First-principles data

Q: What does PBEsol give for NiFe<sub>3</sub>Cr<sub>4</sub> (space group P-4m2)?
A: The density is 8.504 g cm⁻³, the avg. NN distance r<sub>NN</sub> is 2.457 Å, the unit-cell edge length a is 3.493 Å, the lattice constant c is 6.951 Å and the avg. NN distance at the Cr site (12 neighbors) is 2.466 Å.

Q: What does PBEsol give for Na2AgCl (space group Cmcm)?
A: The density is 3.284 g cm⁻³, the avg. NN distance r<sub>NN</sub> is 2.743 Å, the unit-cell edge length a is 3.947 Å, the unit-cell parameter b is 23.36 Å, the lattice constant c is 4.152 Å and the mean first-shell distance at the Na site is 2.960 Å.

Task: estimate the PBEsol result for CoCr<sub>3</sub> (space group Pm-3n) (-1.6% uniaxial strain along [001]).
Answer: density 8.265 g cm⁻³, avg. NN distance r<sub>NN</sub> 2.266 Å, minimum distance from Co to its nearest neighbors 2.450 Å, longest center-to-vertex distance in the Co coordination polyhedron 2.485 Å and ⟨ε<sub>⊥</sub>⟩ 0.389 %

Q: What does PBEsol give for Au<sub>2</sub>MnCa (space group Fm-3m)?
A: The density is 10.65 g cm⁻³, the avg. NN distance r<sub>NN</sub> is 2.915 Å, the unit-cell edge length a is 6.732 Å and the avg. NN distance at the Ca site (8 neighbors) is 2.915 Å.

Q: What does r²SCAN give for Pt<sub>5</sub>Co<sub>2</sub>Fe (space group Cm)?
A: The density is 16.88 g cm⁻³, the avg. NN distance r<sub>NN</sub> is 2.651 Å, the unit-cell edge length a is 10.87 Å, the unit-cell parameter b is 7.658 Å, the lattice constant c is 7.673 Å and the lattice angle β of the conventional cell is 134.9 degrees.

Task: estimate the r²SCAN result for CuInSbO4 (space group Imma).
Answer: density 6.372 g cm⁻³, avg. NN distance r<sub>NN</sub> 2.144 Å, unit-cell edge length a 6.383 Å, unit-cell parameter b 6.557 Å, lattice constant c 9.069 Å and mean first-shell distance at the O site 2.138 Å

Task: estimate the PBEsol result for Ge<sub>5</sub>S<sub>6</sub> (space group C2/m).
Answer: density 4.376 g cm⁻³, avg. NN distance r<sub>NN</sub> 2.523 Å, unit-cell edge length a 6.345 Å, unit-cell parameter b 11.00 Å, lattice constant c 6.390 Å and lattice angle β of the conventional cell 109.1 degrees

Q: What does HSE06+D3 give for GaLuCl<sub>6</sub> (space group C2)?
A: The density is 3.517 g cm⁻³, the avg. NN distance r<sub>NN</sub> is 2.405 Å, the unit-cell edge length a is 6.409 Å, the unit-cell parameter b is 11.11 Å, the lattice constant c is 6.426 Å and the lattice angle β of the conventional cell is 109.2 degrees.

Q: What does HSE06 give for KLi<sub>2</sub>ICl<sub>2</sub> (space group I-42m)?
A: The density is 2.553 g cm⁻³, the avg. NN distance r<sub>NN</sub> is 2.627 Å, the unit-cell edge length a is 5.818 Å, the lattice constant c is 19.28 Å and the avg. NN distance at the K site (8 neighbors) is 3.543 Å.

Task: estimate the r²SCAN result for CdPt<sub>2</sub>Cr (space group P4/mmm).
Answer: density 14.68 g cm⁻³, avg. NN distance r<sub>NN</sub> 2.722 Å, unit-cell edge length a 2.847 Å, lattice constant c 7.737 Å and avg. NN distance at the Cd site (12 neighbors) 2.889 Å

Q: What does r²SCAN give for SnMg<sub>7</sub>O<sub>8</sub> (space group R-3m)?
A: The density is 4.342 g cm⁻³, the avg. NN distance r<sub>NN</sub> is 2.130 Å, the unit-cell edge length a is 3.009 Å, the lattice constant c is 60.99 Å and the avg. NN distance at the Sn site (6 neighbors) is 2.491 Å.

Q: What does r²SCAN give for Pt2NiCu2Al5 (space group Cm)?
A: The density is 8.241 g cm⁻³, the avg. NN distance r<sub>NN</sub> is 2.452 Å, the unit-cell edge length a is 12.09 Å, the unit-cell parameter b is 4.116 Å, the lattice constant c is 6.899 Å and the lattice angle β of the conventional cell is 123.4 degrees.